DFT results

InAl₃N₂P₂ (space group P3m1, #156)
functional: r²SCAN
N(E) within ~0.4 eV of EF: 0.074 states/eV per atom

CaPtPdAl₂ (space group P4/nmm, #129), neutral Pt antisite on the Al site (Pt(Al)) (4-fold site), supercell size: 30 atoms
functional: PBEsol
N(E) within ~0.4 eV of EF: 0.460 states/eV per atom

PdSe (space group P42/m), Hf substituting for Pd (site 1 of 3), 1 in 16
functional: r²SCAN
N(E) within ~0.4 eV of EF: 0.224 states/eV per atom

FeB-type TiSi (space group Pnma, #62), substitutional Pt impurity at the Si site (Pt(Si)), 1 of 16 replaced
functional: HSE06
N(E) within ~0.4 eV of EF: 0.361 states/eV per atom

Sc₂HfInC (space group P4/mmm, #123)
functional: PBEsol
N(E) within ~0.4 eV of EF: 0.401 states/eV per atom

La₃Ti₄O₁₂ (space group Amm2, #38), neutral Ti antisite on the La site (Ti(La)) (site 2 of 3), supercell size: 38 atoms
functional: SOGGA
N(E) within ~0.4 eV of EF: 0.346 states/eV per atom

Sn₄SbP₂ (space group R3̄m, #166), substitutional Al impurity at the Sn site (Al(Sn)) (6-fold site), 1 of 16 replaced
functional: HSE06
N(E) within ~0.4 eV of EF: 0.307 states/eV per atom

W₂Si₁₄GeC₁₅ (space group Cm, #8)
functional: HSE06
N(E) within ~0.4 eV of EF: 0.090 states/eV per atom

MnPtNi2N (space group P4/mmm), V substituting for Mn, 1 in 8
functional: PBEsol
remark: doubtful: it relaxed to a cell whose proportions differ from the given one's by over 8%
N(E) within ~0.4 eV of EF: 0.952 states/eV per atom
spin polarization around the Fermi energy: 2.30 %
total spin magnetic moment of the cell: 3.592 μB
largest local magnetic moment (spin contribution): 2.737 μB

Hf₃ZrIn₃ (space group P6₃/m, #176), neutral B interstitial (Bᵢ), supercell size: 28 atoms
functional: r2SCAN+SOC
N(E) within ~0.4 eV of EF: 0.633 states/eV per atom

Ta₁₀Nb₃ (space group P1̄, #2), neutral Ta vacancy (V(Ta)) (next to 8 Ta), supercell size: 26 atoms
functional: HSE06
N(E) within ~0.4 eV of EF: 0.992 states/eV per atom

SnSTe (space group R3m)
functional: WC
N(E) within ~0.4 eV of EF: 0.322 states/eV per atom

YbCu₂ (space group I4₁/amd, #141)
functional: r²SCAN
N(E) within ~0.4 eV of EF: 0.450 states/eV per atom

AgCu₃Al₂ (space group P3m1, #156), neutral Ag vacancy (V(Ag)), supercell size: 54 atoms
functional: HSE06
N(E) within ~0.4 eV of EF: 0.230 states/eV per atom

Y3PtZn2 (space group P-3m1), neutral H interstitial, 36-atom cell
functional: r²SCAN
N(E) within ~0.4 eV of EF: 0.531 states/eV per atom

AuNiBi (space group F-43m)
functional: r²SCAN
N(E) within ~0.4 eV of EF: 0.485 states/eV per atom

ZrTaSe₂Te₂ (space group P3̄m1, #164)
functional: LDA (VWN)
N(E) within ~0.4 eV of EF: 0.421 states/eV per atom

Cu₂GeTe₃ (space group Cc, #9)
functional: HISS
N(E) within ~0.4 eV of EF: 0.013 states/eV per atom

BaMgAg (space group P4/nmm, #129), neutral Ag vacancy (V(Ag)), supercell size: 24 atoms
functional: HSE12s
N(E) within ~0.4 eV of EF: 0.689 states/eV per atom

PtNiCu₆ (space group C2/m, #12)
functional: PBEsol
N(E) within ~0.4 eV of EF: 0.542 states/eV per atom

GeCr2VSe6 (space group R3)
functional: BEEF-vdW
N(E) within ~0.4 eV of EF: 0.429 states/eV per atom
spin polarization around the Fermi energy: 63.55 %
largest local magnetic moment (spin contribution): 2.898 μB

RuCuAl4 (space group P4/mmm), neutral Ru-on-Al antisite, 24-atom cell
functional: optB86b-vdW
N(E) within ~0.4 eV of EF: 0.504 states/eV per atom

Cr₂₃C₆ (space group Fm3̄m, #225), substitutional Be impurity at the Cr site (Be(Cr)) (12-fold site), 1 of 23 replaced
functional: HSE06
N(E) within ~0.4 eV of EF: 0.448 states/eV per atom

L12 CrPt₃, substitutional Ca impurity at the Cr site (Ca(Cr)), 1 of 8 replaced
functional: HSE06
N(E) within ~0.4 eV of EF: 0.742 states/eV per atom
spin polarization around the Fermi energy: 26.35 %
largest local magnetic moment (spin contribution): 3.469 μB